{"formula": "CsHg2PuBr8", "sg": "P-1", "xc": "HSE06", "theoretical band gap [eV]": 2.82}
{"formula": "Y5GaTe4", "sg": "I4/m", "xc": "HSE06", "theoretical band gap [eV]": 0.00}
{"formula": "MnHBr4", "sg": "P-1", "xc": "r²SCAN+U+rVV10", "theoretical band gap [eV]": 0.59}
{"formula": "HgHfSe2", "sg": "R3m", "xc": "r²SCAN+rVV10", "theoretical band gap [eV]": 0.62}
{"formula": "Bi(SeO3)Cl", "sg": "Pnma", "xc": "r²SCAN", "theoretical band gap [eV]": 4.24}
{"formula": "MnCo3Zn2", "sg": "Cmmm", "xc": "r²SCAN", "theoretical band gap [eV]": 0.00}
{"formula": "Fe5Ni5Cu2", "sg": "C2/m", "xc": "r²SCAN", "theoretical band gap [eV]": 0.00}
{"formula": "YZr2Zn3", "sg": "P4/mmm", "xc": "r²SCAN", "theoretical band gap [eV]": 0.00}